r2SCAN+rVV10 gives the band of the Si-O stretch of OH bonded to Si (mixed with the bend of OH bonded to Si; motion of the slab's own bonds; the lower in wavenumber of 2 such; 2 modes per cell) at the reacting site before the step O-MoOCl3* + NH3 → O-MoOCl2(NH2)* + HCl (earlier: MoOCl4 binds at O-H and loses Cl as HCl) on α-cristobalite SiO2(101) with 4.9 single silanols per nm² (1.6 nm² cell) (remark: not checked against measurements; less sure, as it couples to atoms that were held) an IR band intensity per simulation cell (electric field along the surface normal) of 16 km/mol.